zinc-blende titanium mononitride / PBEsol / volumetric mass density 4.354 g/cm3 / mean nearest-neighbour (NN) spacing 1.972 angstrom / cell parameter a 4.553 angstrom / average of the 4 shortest interatomic distances from the Ti site 1.972 angstrom; vs experiment: TiN (face-centred cubic, Fm-3m): density 5.4 g/cm³ (298 K)
ordered Sn₂.₅Ge₀.₅C₂ in P3m1, trigonal / rev-vdW-DF2 / volumetric mass density 6.456 g/cm3 / mean nearest-neighbour (NN) spacing 2.251 angstrom / cell parameter a 3.657 angstrom / cell length c 15.86 angstrom / first-shell ⟨d⟩ at the Sn site 2.223 angstrom
TaSiC₂ in P3m1, trigonal / PBEsol / volumetric mass density 7.935 g/cm3 / mean nearest-neighbour (NN) spacing 1.956 angstrom / cell parameter a 3.196 angstrom / cell length c 5.515 angstrom / average of the 4 shortest interatomic distances from the Ta site 2.075 angstrom
SnSi₂ in I4̄m2, tetragonal / PBEsol / volumetric mass density 3.963 g/cm3 / mean nearest-neighbour (NN) spacing 2.487 angstrom / cell parameter a 4.095 angstrom / cell length c 17.48 angstrom / average of the 4 shortest interatomic distances from the Sn site 2.567 angstrom
HfTaNbC₃ in P3̄m1, trigonal, P3̄m1-type order, 33% pairs of dissimilar atoms / PBE / volumetric mass density 11.61 g/cm3 / mean nearest-neighbour (NN) spacing 2.254 angstrom / cell parameter a 3.201 angstrom / cell length c 15.74 angstrom
ordered MnHgS₁.₅Se₀.₅ in R3m, rhombohedral / PBE (remark: not the ground state) / volumetric mass density 5.642 g/cm3 / mean nearest-neighbour (NN) spacing 2.467 angstrom / cell parameter a 4.163 angstrom / cell length c 40.38 angstrom / average of the 4 shortest interatomic distances from the Mn site 2.486 angstrom
Sn2CSiO8 in Cmmm / PBEsol / volumetric mass density 5.116 g/cm3 / mean nearest-neighbour (NN) spacing 1.663 angstrom / cell parameter a 6.282 angstrom / length of lattice vector b 7.225 angstrom / cell length c 5.799 angstrom / average of the 6 shortest interatomic distances from the C site 2.024 angstrom
LiIn₅Se₈ in F4̄3m, cubic / r2SCAN / volumetric mass density 5.513 g/cm3 / mean nearest-neighbour (NN) spacing 2.626 angstrom / cell parameter a 11.35 angstrom / average of the 4 shortest interatomic distances from the Li site 2.550 angstrom
LiAgSiO3 in Pmm2 / PBE / volumetric mass density 4.045 g/cm3 / mean nearest-neighbour (NN) spacing 1.784 angstrom / cell parameter a 2.924 angstrom / length of lattice vector b 10.35 angstrom / cell length c 5.179 angstrom / average of the 3 shortest interatomic distances from the Si site 1.656 angstrom
Ge₂InBiTe₅ in P3m1, trigonal / rev-vdW-DF2 / volumetric mass density 6.731 g/cm3 / mean nearest-neighbour (NN) spacing 2.950 angstrom / cell parameter a 4.268 angstrom / cell length c 17.31 angstrom / average of the 6 shortest interatomic distances from the Bi site 3.161 angstrom
PdNi₅ in R32, rhombohedral, opposite spins on successive (101̄0) layers / PBE / volumetric mass density 9.451 g/cm3 / mean nearest-neighbour (NN) spacing 2.507 angstrom
ordered Hf₀.₅Zr₀.₅Se₂ in Cmmm, orthorhombic / PBEsol / volumetric mass density 6.332 g/cm3 / mean nearest-neighbour (NN) spacing 2.616 angstrom / cell parameter a 9.012 angstrom / length of lattice vector b 9.023 angstrom / cell length c 3.777 angstrom / min. NN distance for Zr 2.623 angstrom
MgAs₂O₆ in Cmmm, orthorhombic / PBEsol / volumetric mass density 5.099 g/cm3 / mean nearest-neighbour (NN) spacing 1.819 angstrom / cell parameter a 6.153 angstrom / length of lattice vector b 6.540 angstrom / cell length c 8.745 angstrom
IrCoAl₂ in P4/mmm, tetragonal / PBE / volumetric mass density 9.965 g/cm3 / mean nearest-neighbour (NN) spacing 2.522 angstrom / cell parameter a 2.950 angstrom / cell length c 5.841 angstrom / average of the 14 shortest interatomic distances from the Ir site 2.744 angstrom
ZnPbO₂ in P4mm, tetragonal / rev-vdW-DF2 / volumetric mass density 7.724 g/cm3 / mean nearest-neighbour (NN) spacing 2.118 angstrom / cell parameter a 4.009 angstrom / cell length c 4.074 angstrom / average of the 4 shortest interatomic distances from the Pb site 2.374 angstrom
HfVS₄ in C2/m, monoclinic, opposite spins on successive (110) layers / PBE+D3(BJ) / volumetric mass density 5.275 g/cm3 / mean nearest-neighbour (NN) spacing 2.405 angstrom